{"compound": "B4 OZn", "system": "point defect Li_{Zn}, growth conditions most conducive to defect formation", "method": "r2SCAN with HSE06 band edges", "remark": "further charges may be stable", "defect formation energy at the valence band maximum (q = +1) [eV]": 2.29, "defect formation energy at the valence band maximum (q = 0) [eV]": 1.65, "defect formation energy at the valence band maximum (q = -1) [eV]": 2.02}
{"compound": "Al₂Te₄Zn", "space_group": "I4̄, tetragonal", "system": "neutral point defect Va_{Zn}, Zn-rich growth conditions", "method": "r2SCAN+rVV10", "defect formation enthalpy ΔH_f [eV]": 2.62}
{"compound": "Sr₀.₆Ca₀.₄Ni₄O₈", "space_group": "R3̄m, rhombohedral", "system": "substitutionally disordered alloy", "method": "r2SCAN+U", "E_mix [meV/atom]": 3.1, "regular solution parameter Ω [eV per shared site]": 0.168, "spin magnetisation per atom [Bohr magnetons per atom]": 0.00, "calculated density [g/cc]": 4.43, "deviation from Vegard's law, (V − V_Vegard)/V_Vegard [%]": 0.1}
{"compound": "MgNb2O6", "space_group": "Pbcn", "system": "interstitial Mg, in the growth that favours it most", "method": "r2SCAN with HSE06 band edges", "defect formation energy at the valence band maximum (q = +2) [eV]": -6.07, "defect formation energy at the valence band maximum (q = +1) [eV]": -1.91}
{"compound": "B₂Rh₅Sc₂Si", "space_group": "P4/mbm, tetragonal", "system": "neutral point defect Va_{Si}, Si-rich growth conditions", "method": "r2SCAN", "energy of formation with atoms fixed at their unrelaxed positions [eV]": 2.75, "change in total magnetic moment [Bohr magnetons]": 0.0}
{"compound": "BaCa2(CO3)2F2", "space_group": "Cmcm", "system": "Nd on Ca's site, in the growth that favours it most", "method": "r2SCAN with HSE06 band edges", "defect formation energy E^f for a mid-gap Fermi level [eV]": 0.36}
{"compound": "α-Si₄Zr₅", "system": "dilute V dopant", "method": "r2SCAN", "remark": "it replaces Zr; with a chemical potential of -0.72 eV for the replaced atom", "heat of solution ΔH_sol from the pure element [eV]": -0.05}
{"compound": "tetragonal YOF", "space_group": "P4/nmm", "system": "(100) surface, ending in YOF over YOF", "method": "r2SCAN", "energy of filled surface states above the top of the valence band [eV]": 0.18, "bulk CBM minus lowest unoccupied surface-state energy [eV]": 1.06, "tensile surface stress τ averaged over in-plane directions [N/m]": 1.1}
{"compound": "Gd2S3-type Y2O3", "space_group": "Pnma", "system": "interstitial H, in the growth that favours it most", "method": "r2SCAN with HSE06 band edges", "defect formation energy E^f for a mid-gap Fermi level [eV]": 0.41}
{"compound": "Sr2AgAuO4", "space_group": "C2/m", "system": "(010) surface, ending in AgAuO2 over O, from the bulk band edges", "method": "r2SCAN", "ionisation energy [eV]": 6.26}
{"compound": "TeSO5", "space_group": "P-1", "system": "(010) surface, ending in half a plane of O over half a plane of O, half a plane of O and O", "method": "r2SCAN+rVV10", "outward displacement of the outermost O atoms relative to the slab centre [angstrom]": -0.07}
{"compound": "H₂O₂PRb", "space_group": "Pnma, orthorhombic", "system": "point defect Va_{H}, 4c site (-0.02, 0.25, 0.55)", "method": "r2SCAN with HSE06 band edges", "remark": "From another starting structure this defect rearranged the whole cell, so a lower form exists, its energies are upper limits, and its levels may be wrong", "zero-phonon energy for hole capture at a centre of charge -1 [eV]": 4.35, "Franck–Condon shift for hole capture at charge -1 [eV]": 1.27, "mean phonon energy of the q → q + 1 hole-capture transition with q = -1 [meV]": 88, "classical barrier for nonradiative hole capture in charge state -1 [eV]": 1.87, "emission peak energy for radiative hole capture in charge state -1 [eV]": 3.08, "PL FWHM (300 K, hole capture, initial charge -1) [eV]": 0.81}
{"compound": "AlBaFO₄Sr₂", "space_group": "I4/mcm, tetragonal", "system": "(101) surface plane, outermost layer a half-occupied layer of O₂F, subsurface Sr, O, BaAl, O, Sr, O₂F and Sr, from the bulk band edges", "method": "r2SCAN", "conduction band minimum below the vacuum level [eV]": 0.06}
{"compound": "Bi₂O₄Sr", "space_group": "R3̄m, rhombohedral", "system": "(0001) surface plane, outermost layer BiO, subsurface O", "method": "r2SCAN+rVV10", "outward displacement of the outermost Bi atoms relative to the slab centre [angstrom]": 0.00, "outward displacement of the outermost O atoms relative to the slab centre [angstrom]": -0.02}
{"compound": "β-P₄Ru", "system": "point defect S_{P}, lattice site 2i, frac. coords [0.27, 0.43, 0.45]", "method": "r2SCAN with HSE06 band edges", "remark": "further charges may be stable", "(+/0) CTL above the VBM [eV]": 1.91, "(+/0) CTL below the CBM [eV]": 0.02}
{"compound": "Al₂GaN₃", "space_group": "Cc, monoclinic", "system": "point defect N_{Al}, 4a (0.5, 0.08, 0.5), allowed μ_i giving the lowest defect ΔH_f", "method": "r2SCAN with HSE06 band edges", "remark": "further charges may be stable", "defect formation energy at the valence band maximum (q = +2) [eV]": 5.65, "defect formation energy at the valence band maximum (q = +1) [eV]": 6.84, "defect formation energy at the valence band maximum (q = 0) [eV]": 9.48, "defect formation energy at the valence band maximum (q = -1) [eV]": 11.93, "defect formation energy at the valence band maximum (q = -2) [eV]": 16.14}